Simulation summary

Task: estimate the an optimally tuned hybrid with spin-orbit coupling result for Na8La10N2S17 (space group No. 8).
Answer: calculated VBM–CBM gap 2.1 eV